DFT results

vdW-DF2 predicts that TaMoSe3Te [P3m1] has a density of states within about 0.4 eV of the Fermi level of 0.416 states/eV per atom.

HSE03 predicts that a sheet of BeSiCS has a calculated band gap of 0.97 eV.

PBE+D3(BJ) gives the point defect C_N (site 4 of 4) in α-silicon nitride (1 in 16) (remark: doubtful: it includes the strain energy of another functional's geometry) a substitution energy of 3.73 eV.

WC predicts that the (010) surface of TiSi [Cmmm] (12.6 Å film) has a work function of 3.64 eV.

r²SCAN predicts that TiHf5N6 [P-3m1] has a formation energy of -1.88 eV/atom.

PBEsol predicts that the point defect V_Ta⁰ (site 3 of 3) in Ta7ZrC8 [I4/mmm] (32-atom cell, from the pure elements) has a formation energy of 5.19 eV.

PBE+D3(BJ) predicts that a sheet of Sn2S3Se [Pmn21] (2 layers) has a cleavage energy of 0.34 J/m2.

PBEsol predicts that gamma-CuTi(001) surface (11.9 Å film) has a density of states within about 0.2 eV of the Fermi level of 1.169 states/eV per atom.

PBE gives the (110) surface of chalcopyrite CuInSe2 [I-42d] (4.1 Å film) a surface energy of 0.26 J/m2.

HSE06@PBE gives alpha-quartz germanium oxide(0001) surface [P3221] (11.4 Å film) an electron affinity of 4.25 eV.

PBEsol gives the (100) surface of Ir2Co [Immm] (6.7 Å film) a surface energy of 3.14 J/m2.

PBE predicts that ordered Ta0.5Nb0.5P(010) surface [Cm] (8.4 Å film) has a surface energy of 2.73 J/m2.